Computed values

YNbO4 (#12) | HSE06 hybrid DFT (remark: doubtful: it includes the strain energy of another functional's geometry) | formation energy from the elements -3.23 eV/atom
In3GaTe10 (Cm) | SCAN | theoretical energy gap 0.90 eV
In5NP3As (#44), -1% uniaxial deformation along [100] | DFT (PBEsol) (remark: without LO-TO splitting) | highest phonon wavenumber at q = 0 (without LO–TO splitting) 395 cm-1
ordered Ba0.5Sr0.5SO3 (#148) | HSE06 hybrid DFT | theoretical energy gap 6.02 eV